Calculated properties

With r2SCAN+D3(BJ), we obtain for neutral Li at an interstitial site in sodium silver aluminum fluoride NaAg2AlF6 (#148) (30-atom supercell, elemental reference states) a defect formation enthalpy ΔH_f of -0.4 eV.
Calculations on the (10-11) surface of strontium oxide SrO (#194) (9.0-Å-thick slab) with HSE06 hybrid DFT yield an ionization potential (IP) of 5.2 eV.
With HSE06 hybrid DFT, we obtain for Mg substituting for Li (4-fold site) in potassium lithium iodide K2Li3I5 (#12) (1 of 9 replaced) a substitution energy E_sub of 2.5 eV.
Calculations on the (11-20) surface of yttrium copper silicide YCuSi (#194) (8.2-Å-thick slab) with DFT (PBEsol) yield a workfunction of 3.8 eV.
Calculations on Sb substituting for P (site 2 of 3) in GaAlNP (#8) (1 of 9 replaced) with r2SCAN+D3(BJ)-ATM yield a substitution energy E_sub of 2.8 eV.
Calculations on Sc6HfZr intermetallic (#25) with r2SCAN meta-GGA yield a calculated bandgap of 0.0 eV.
With HSE06 hybrid DFT, we obtain for Ni2PtAgCu4 (Pmm2) a N(E) within ~0.4 eV of E_F of 0.411 states/eV per atom and a formation energy referenced to the Pmm2 phases of Ni3AgCu4 and Pt3AgCu4 of 67.68 meV/atom.
With PBEsol+SOC, we obtain for the (010) surface of silver manganese chromium sulfide Ag2MnCr2S6 (#12) (5.1-Å-thick slab) (remark: doubtful: it includes the strain energy of another functional's geometry) an E_surf of 0.7 J/m².
With r2SCAN meta-GGA, we obtain for the (101) surface of Y3Ni2Zn (P4/mmm) (6.5 Å film) a workfunction of 3.5 eV.
With HSE12s, we obtain for the (100) surface of Sc3Pd7 intermetallic (#12) (7.0-Å-thick slab) a calculated bandgap of 0.0 eV.
Calculations on the neutral Sb vacancy in K2ScSbTe4 (#10) (32-site supercell) with r2SCAN meta-GGA yield a mean outward NN displacement Δr around the defect of 0.093 Å and a largest host-atom relaxation distance of 0.124 Å.
Calculations on Sb substituting for Si in Gd2Si2O7 (#12) (1 of 6 replaced) with DFT (PBEsol) yield a substitution energy E_sub of 6.6 eV.
Calculations on a film, in (110) orientation, of FeCoZn intermetallic (thickness ≈ 10 Å, Rh substituted for the outermost Co) with r2SCAN meta-GGA yield a workfunction of 5.0 eV.
Calculations on TiGeN2O (#9) with r2SCAN meta-GGA yield an orientationally averaged effective hole mass (harmonic average) of 1.929 m_e.
Calculations on the (001) surface of SrAgBi intermetallic (#129) (22.5-Å-thick slab) with r2SCAN meta-GGA yield an E_surf of 0.4 J/m².
Calculations on B substituting for C in Ni3AuC (Pm-3m) (1 in 7) with r2SCAN meta-GGA yield a substitution energy E_sub of -0.3 eV.